Within r2SCAN on HSE06 geometries, F on O's site next to Si on Zr's site in monoclinic ZrO2 (P21/c) (charge 0, spin 1/2, on the O site with 4 Zr at a mean 2.21 Å, about C1 symmetry, nucleus: Zr with 7 O at 2.05 to 2.28 Å, 3.43 Å from the atom with the most spin) (remark: this charge is never the stable one) is found to have a quadrupolar coupling constant of ⁹¹Zr of -18.4 MHz and an integrated spin magnetization in the atom's Voronoi volume of 0.012 electrons.